Calculated properties

With r²SCAN, we obtain for Ni4PtCu [#65] a mean imaginary part of the interband dielectric function from 800 to 2500 nm of 51.

Calculations on YBiTe [P4/nmm] with r2SCAN+rVV10 yield a mean imaginary part of the interband dielectric function from 800 to 2500 nm of 11.

Calculations on manganese diselenide (MnSe2) [#64] with r2SCAN+rVV10 yield a mean imaginary part of the interband dielectric function from 800 to 2500 nm of 16.

With r²SCAN, we obtain for Ta2PtCu [#25] a mean imaginary part of the interband dielectric function from 800 to 2500 nm of 35.

Calculations on Pd5Cu2Au5 [C2/m] with r²SCAN yield a mean imaginary part of the interband dielectric function from 800 to 2500 nm of 31.

Calculations on MgIrGe [#62] with r²SCAN yield a mean imaginary part of the interband dielectric function from 800 to 2500 nm of 18.

Calculations on ScCu2Si [#63] with r²SCAN yield a mean imaginary part of the interband dielectric function from 800 to 2500 nm of 17.

Calculations on La2Ni4PdSb3 [P-4m2] with r²SCAN yield a mean imaginary part of the interband dielectric function from 800 to 2500 nm of 27.

Calculations on Ag2Au6Zn3 [#12] with r²SCAN yield a mean imaginary part of the interband dielectric function from 800 to 2500 nm of 36.

Calculations on TiFe5 [#65] with r²SCAN yield a mean imaginary part of the interband dielectric function from 800 to 2500 nm of 32.

With r²SCAN, we obtain for V2PdGa [#123] a mean imaginary part of the interband dielectric function from 800 to 2500 nm of 29.

Calculations on Pr2Ni3Ge5 [Ibam] with r²SCAN yield a mean imaginary part of the interband dielectric function from 800 to 2500 nm of 40.